Calculations on Fe3GaSi2 in P-3m1 with DFT (r2SCAN) yield a V/N of 10.6 Å³/atom.

With r2SCAN+D4, we obtain for ZrTaTe$_4$ in P$\bar{3}$m1 a V/N of 29.4 Å³/atom.

Calculations on BaPdGe$_2$ in Cmcm with r2SCAN+rVV10 yield a V/N of 23.2 Å³/atom.

With DFT (r2SCAN), we obtain for Gd$_3$Y$_5$O$_{12}$ in P1 a V/N of 15.2 Å³/atom.

Calculations on LaIn$_{15}$Sb$_{16}$ in Cm with r2SCAN+rVV10 yield a V/N of 35.1 Å³/atom.

Calculations on Fe3Ga4Si in P-1 with DFT (r2SCAN) yield a V/N of 13.5 Å³/atom.

With DFT (r2SCAN), we obtain for Fe3Ga3Si2 in P-1 a V/N of 12.8 Å³/atom.

With DFT (r2SCAN), we obtain for InWO$_4$ in P$\bar{1}$ a V/N of 14.5 Å³/atom.

Calculations on CsAg$_2$In in Pmmn with DFT (r2SCAN) yield a V/N of 33.9 Å³/atom.

Calculations on Ba$_3$BiO in Pm$\bar{3}$m with r2SCAN+rVV10 yield a V/N of 31.7 Å³/atom.

With DFT (r2SCAN), we obtain for In3GaP4 in P-43m a V/N of 24.3 Å³/atom.

Calculations on Ta2FeAl3 in Pbcm with DFT (r2SCAN) yield a V/N of 14.8 Å³/atom.

With DFT (r2SCAN), we obtain for Bi$_3$RuTa$_{12}$O$_{36}$ in P1 a V/N of 12.7 Å³/atom.

With DFT (r2SCAN), we obtain for Lu$_{31}$GaO$_{32}$(O$_2$)$_{16}$ in Cm a V/N of 12.0 Å³/atom.

Calculations on Zn$_3$W$_2$O$_9$ in P2$_1$/m with hybrid DFT (HSE06) yield a V/N of 15.2 Å³/atom.

Calculations on In$_4$Sb$_2$Se$_9$ in P2$_1$/m with HSE06+D3 yield a V/N of 25.6 Å³/atom.